Relaxed structures from a DFT study of the etch step (*O)3SiF + HF(g) + iPrOH(g) → (*O)2SiF2 + *OH + CH3(CH(CH3)(OH))(g) (HF breaking the Si-O back bond, with iPrOH as the proton's relay) on amorphous SiO2 with 4.1 OH per nm²

They can include metastable forms, forms that only their symmetry keeps from distorting, and reference structures, such as a clean host or a free molecule. Many lattices were held, and may come from another functional. Learned potentials proposed many of the starting structures, and made any amorphous part.

A slab (3 C, 2 F, 20 H, 60 O and 29 Si atoms), relaxed in r2SCAN+rVV10 with the first 34 atoms held:
114
Lattice="12.0481 0 0 -0.1842 12.0409 0 0 0 27.5" pbc="T T F"
H 6.495 8.504 6
H 1.397 2.37 6.221
H 5.891 4.253 6.189
H 11.44 11.547 6.235
O 0.269 11.591 6.618
O 0.771 2.226 6.933
O 8.161 3.645 7.092
H 10.633 4.226 7.212
Si 6.606 3.958 7.436
Si 6.571 8.685 7.449
Si 0.771 0.764 7.654
O 7.192 10.182 7.743
H 2.94 4.14 7.884
Si 9.444 3.98 8.027
O 5.941 2.668 8.148
O 7.549 7.546 8.092
O 5.076 8.57 8.086
O 2.237 0.405 8.21
O 6.488 5.182 8.481
O 9.145 0.083 8.704
O 11.695 0.874 8.784
O 9.067 5.368 8.81
O 3.884 10.753 8.875
O 9.703 2.679 8.951
Si 7.654 6.183 8.968
Si 7.948 10.878 9
Si 3.326 0.06 9.347
Si 10.2 1.178 9.301
Si 4.285 9.267 9.312
O 8.806 9.659 9.647
O 2.968 8.441 9.835
O 6.863 11.426 10.101
O 5.329 9.28 10.562
O 2.308 11.819 10.685
Si 3.019 4.295 9.326
O 3.015 5.891 9.454
O 4.471 1.165 9.66
Si 5.366 2.514 9.669
O 4.384 3.747 9.995
O 1.806 3.588 10.145
O 7.303 6.421 10.529
Si 2.846 7.019 10.566
O 6.528 2.622 10.813
O 10.341 1.091 10.903
Si 9.205 9.466 11.213
O 1.394 6.774 11.255
O 11.726 3.283 11.546
O 10.694 9.98 11.497
O 4.124 7.024 11.58
Si 1.292 3.303 11.654
O 9 7.948 11.698
Si 7.106 11.463 11.716
O 9.04 3.17 11.771
Si 10.453 2.357 11.917
Si 4.954 8.402 11.909
Si 7.607 2.432 12.01
Si 7.65 7.083 11.956
Si 2.004 0.276 12.141
O 7.925 0.852 12.089
O 8.194 10.355 12.091
O 1.947 1.917 12.221
O 0.33 11.779 12.356
O 6.396 7.988 12.492
O 1.719 4.574 12.63
Si 1.159 6.128 12.728
O 5.869 11.243 12.737
Si 11.422 10.571 12.814
O 3.954 9.248 12.85
O 7.934 6.023 13.135
O 11.708 6.124 13.334
O 2.754 11.622 13.273
O 10.737 1.826 13.402
O 0.229 9.314 13.369
O 7.145 2.793 13.53
H 3.386 4.251 13.711
O 1.966 7.17 13.691
O 10.379 11.24 13.873
Si 3.358 10.272 13.959
O 3.884 3.818 14.421
Si 1.162 8.441 14.369
Si 5.98 11.212 14.395
Si 10.346 0.691 14.492
Si 8.268 6.405 14.691
O 9.71 7.145 14.73
Si 7.404 1.824 14.817
O 6.276 0.698 14.898
O 8.833 1.09 14.921
H 2.025 3.056 14.878
H 4.917 4.677 14.91
Si 11.202 6.549 14.855
O 2.281 9.48 14.886
O 7.213 10.359 14.947
O 4.556 10.685 14.941
H 7.206 9.386 14.997
F 5.638 5.274 15.274
O 7.207 7.491 15.286
C 2.91 3.392 15.431
H 6.321 7.112 15.383
O 0.16 7.714 15.416
H 3.762 1.413 15.485
O 8.462 5.063 15.58
O 11.336 0.767 15.768
H 7.677 4.537 15.784
O 11.247 5.263 15.833
H 2.187 5.41 15.75
H 10.36 4.906 16.011
F 7.221 2.743 16.096
C 3.525 2.228 16.169
H 11.266 1.527 16.349
C 2.553 4.558 16.329
H 4.447 2.537 16.67
H 2.832 1.859 16.928
H 3.428 4.882 16.9
H 1.763 4.272 17.028

A slab (1 F, 11 H, 59 O and 29 Si atoms), relaxed in r2SCAN+rVV10 with the first 34 atoms held:
100
Lattice="12.0481 0 0 -0.1842 12.0409 0 0 0 27.5" pbc="T T F"
H 6.495 8.504 6
H 1.397 2.37 6.221
H 5.891 4.253 6.189
H 11.44 11.547 6.235
O 0.269 11.591 6.618
O 0.771 2.226 6.933
O 8.161 3.645 7.092
H 10.633 4.226 7.212
Si 6.606 3.958 7.436
Si 6.571 8.685 7.449
Si 0.771 0.764 7.654
O 7.192 10.182 7.743
H 2.94 4.14 7.884
Si 9.444 3.98 8.027
O 5.941 2.668 8.148
O 7.549 7.546 8.092
O 5.076 8.57 8.086
O 2.237 0.405 8.21
O 6.488 5.182 8.481
O 9.145 0.083 8.704
O 11.695 0.874 8.784
O 9.067 5.368 8.81
O 3.884 10.753 8.875
O 9.703 2.679 8.951
Si 7.654 6.183 8.968
Si 7.948 10.878 9
Si 3.326 0.06 9.347
Si 10.2 1.178 9.301
Si 4.285 9.267 9.312
O 8.806 9.659 9.647
O 2.968 8.441 9.835
O 6.863 11.426 10.101
O 5.329 9.28 10.562
O 2.308 11.819 10.685
Si 3.012 4.296 9.329
O 3 5.892 9.461
O 4.471 1.166 9.66
Si 5.36 2.518 9.665
O 4.385 3.754 9.989
O 1.809 3.584 10.15
O 7.302 6.422 10.532
Si 2.838 7.021 10.574
O 6.529 2.626 10.803
O 10.333 1.084 10.903
Si 9.205 9.471 11.214
O 1.397 6.791 11.284
O 11.73 3.271 11.536
O 10.694 9.98 11.5
O 4.127 7.027 11.577
Si 1.299 3.312 11.668
O 8.994 7.954 11.707
Si 7.106 11.47 11.715
O 9.045 3.175 11.755
Si 10.457 2.356 11.91
Si 4.947 8.404 11.906
Si 7.613 2.44 11.992
Si 7.647 7.088 11.954
Si 2.005 0.283 12.14
O 7.922 0.86 12.091
O 8.189 10.357 12.091
O 1.951 1.917 12.22
O 0.331 11.784 12.36
O 6.386 7.98 12.506
O 1.695 4.576 12.637
O 5.869 11.257 12.738
Si 1.173 6.124 12.756
Si 11.424 10.575 12.816
O 3.961 9.25 12.858
O 7.928 6.029 13.145
O 2.764 11.627 13.266
O 10.72 1.832 13.401
O 11.717 6.146 13.366
O 0.235 9.323 13.372
O 7.151 2.816 13.512
O 1.973 7.178 13.716
O 10.365 11.239 13.864
Si 3.364 10.284 13.959
Si 1.171 8.455 14.377
Si 5.975 11.251 14.394
Si 10.338 0.691 14.486
Si 8.294 6.425 14.687
Si 7.404 1.838 14.795
O 9.723 7.167 14.756
O 6.245 0.744 14.887
O 8.82 1.091 14.913
Si 11.224 6.575 14.884
O 2.289 9.497 14.889
O 4.569 10.684 14.94
H 6.289 7.361 15.032
H 7.288 9.478 14.984
O 7.238 10.447 14.961
O 7.21 7.505 15.265
O 0.165 7.754 15.438
O 8.472 5.102 15.6
O 11.326 0.752 15.76
H 7.784 4.445 15.763
O 11.273 5.307 15.882
F 7.234 2.795 16.056
H 10.395 4.94 16.067
H 11.397 1.572 16.254

A slab (3 C, 2 F, 20 H, 60 O and 29 Si atoms), relaxed in r2SCAN+rVV10 with the first 34 atoms held:
114
Lattice="12.0481 0 0 -0.1842 12.0409 0 0 0 27.5" pbc="T T F"
H 6.495 8.504 6
H 1.397 2.37 6.221
H 5.891 4.253 6.189
H 11.44 11.547 6.235
O 0.269 11.591 6.618
O 0.771 2.226 6.933
O 8.161 3.645 7.092
H 10.633 4.226 7.212
Si 6.606 3.958 7.436
Si 6.571 8.685 7.449
Si 0.771 0.764 7.654
O 7.192 10.182 7.743
H 2.94 4.14 7.884
Si 9.444 3.98 8.027
O 5.941 2.668 8.148
O 7.549 7.546 8.092
O 5.076 8.57 8.086
O 2.237 0.405 8.21
O 6.488 5.182 8.481
O 9.145 0.083 8.704
O 11.695 0.874 8.784
O 9.067 5.368 8.81
O 3.884 10.753 8.875
O 9.703 2.679 8.951
Si 7.654 6.183 8.968
Si 7.948 10.878 9
Si 3.326 0.06 9.347
Si 10.2 1.178 9.301
Si 4.285 9.267 9.312
O 8.806 9.659 9.647
O 2.968 8.441 9.835
O 6.863 11.426 10.101
O 5.329 9.28 10.562
O 2.308 11.819 10.685
Si 3.023 4.305 9.324
O 3.042 5.901 9.438
O 4.475 1.162 9.659
Si 5.364 2.514 9.669
O 4.382 3.745 9.995
O 1.802 3.622 10.147
O 7.317 6.424 10.531
Si 2.863 7.014 10.565
O 6.524 2.624 10.817
O 10.338 1.088 10.903
Si 9.206 9.476 11.216
O 1.419 6.745 11.259
O 11.726 3.275 11.529
O 10.685 10.014 11.506
Si 1.291 3.304 11.649
O 4.145 7.021 11.573
O 9.009 7.96 11.708
Si 7.104 11.479 11.706
O 9.041 3.179 11.757
Si 10.452 2.359 11.911
Si 4.969 8.397 11.913
Si 7.614 2.437 12.002
Si 7.664 7.082 11.96
Si 2.02 0.278 12.149
O 7.939 0.858 12.074
O 8.183 10.361 12.105
O 1.959 1.92 12.197
O 0.341 11.795 12.385
O 6.417 7.997 12.49
O 1.7 4.553 12.661
Si 1.167 6.119 12.739
O 5.859 11.291 12.721
Si 11.427 10.588 12.826
O 3.979 9.235 12.866
O 7.941 6.026 13.141
O 2.799 11.602 13.236
O 11.708 6.144 13.325
O 10.717 1.839 13.4
O 0.227 9.321 13.362
O 7.166 2.779 13.534
O 1.967 7.172 13.696
O 10.372 11.25 13.889
H 2.786 3.65 14.042
Si 3.368 10.265 13.961
Si 1.162 8.447 14.366
Si 5.953 11.242 14.37
Si 10.366 0.724 14.52
H 8.032 10.397 14.519
H 5.457 4.482 14.57
H 4.129 5.659 14.599
O 3.25 3.06 14.66
Si 8.261 6.399 14.71
O 9.708 7.142 14.732
Si 7.418 1.802 14.816
O 6.249 0.713 14.916
O 8.802 0.987 14.889
Si 11.205 6.557 14.853
O 2.28 9.486 14.88
O 7.142 10.249 14.865
O 4.573 10.669 14.947
H 2.364 1.992 15.035
C 4.686 4.932 15.202
H 7.05 8.261 15.177
F 1.757 1.227 15.26
O 7.118 7.314 15.373
O 0.152 7.735 15.411
O 8.487 5.04 15.558
H 0.136 1.073 15.758
C 3.755 3.875 15.76
H 7.766 4.461 15.827
O 11.309 5.283 15.833
O 11.222 0.932 15.85
H 2.022 5.151 15.925
H 10.468 4.836 16.008
H 5.167 5.488 16.011
F 7.27 2.733 16.092
H 4.314 3.158 16.37
C 2.598 4.456 16.545
H 1.922 3.673 16.893
H 2.958 5.012 17.414

A slab (1 F, 11 H, 59 O and 29 Si atoms), relaxed in r2SCAN+rVV10 with the first 34 atoms held:
100
Lattice="12.0481 0 0 -0.1842 12.0409 0 0 0 27.5" pbc="T T F"
H 6.495 8.504 6
H 1.397 2.37 6.221
H 5.891 4.253 6.189
H 11.44 11.547 6.235
O 0.269 11.591 6.618
O 0.771 2.226 6.933
O 8.161 3.645 7.092
H 10.633 4.226 7.212
Si 6.606 3.958 7.436
Si 6.571 8.685 7.449
Si 0.771 0.764 7.654
O 7.192 10.182 7.743
H 2.94 4.14 7.884
Si 9.444 3.98 8.027
O 5.941 2.668 8.148
O 7.549 7.546 8.092
O 5.076 8.57 8.086
O 2.237 0.405 8.21
O 6.488 5.182 8.481
O 9.145 0.083 8.704
O 11.695 0.874 8.784
O 9.067 5.368 8.81
O 3.884 10.753 8.875
O 9.703 2.679 8.951
Si 7.654 6.183 8.968
Si 7.948 10.878 9
Si 3.326 0.06 9.347
Si 10.2 1.178 9.301
Si 4.285 9.267 9.312
O 8.806 9.659 9.647
O 2.968 8.441 9.835
O 6.863 11.426 10.101
O 5.329 9.28 10.562
O 2.308 11.819 10.685
Si 3.016 4.297 9.329
O 3.012 5.892 9.456
O 4.473 1.164 9.663
Si 5.363 2.517 9.668
O 4.387 3.751 9.99
O 1.813 3.583 10.152
O 7.313 6.427 10.53
Si 2.849 7.019 10.573
O 6.527 2.622 10.815
O 10.335 1.086 10.904
Si 9.2 9.472 11.215
O 1.407 6.783 11.276
O 11.735 3.264 11.54
O 10.682 10.005 11.497
O 4.139 7.024 11.573
Si 1.304 3.312 11.67
O 9.001 7.96 11.712
Si 7.102 11.48 11.705
O 9.045 3.174 11.772
Si 10.458 2.357 11.912
Si 4.961 8.397 11.911
Si 7.613 2.437 12.005
Si 7.655 7.082 11.962
Si 2.011 0.282 12.141
O 7.938 0.857 12.077
O 8.184 10.363 12.106
O 1.956 1.916 12.226
O 0.331 11.796 12.379
O 6.409 8 12.494
O 1.697 4.573 12.639
Si 1.171 6.122 12.75
O 5.853 11.289 12.715
O 3.962 9.252 12.848
Si 11.428 10.576 12.812
O 7.937 6.023 13.138
O 11.709 6.152 13.337
O 2.76 11.62 13.273
O 10.724 1.825 13.404
O 0.234 9.322 13.356
O 7.153 2.776 13.534
O 1.967 7.177 13.71
O 10.372 11.233 13.883
Si 3.355 10.263 13.957
Si 1.157 8.442 14.371
Si 5.945 11.235 14.364
Si 10.338 0.703 14.497
H 8.006 10.347 14.481
Si 8.257 6.386 14.709
O 9.698 7.14 14.734
Si 7.404 1.8 14.816
O 6.24 0.706 14.911
O 8.787 0.975 14.879
Si 11.2 6.562 14.86
O 2.268 9.496 14.885
O 7.125 10.234 14.859
O 4.561 10.67 14.939
H 7.014 8.224 15.181
O 7.104 7.281 15.381
O 0.134 7.754 15.416
O 8.49 5.021 15.547
H 0.075 1.002 15.847
O 11.295 5.292 15.846
O 11.17 0.893 15.862
H 7.764 4.467 15.851
H 10.445 4.864 16.026
F 7.272 2.717 16.098
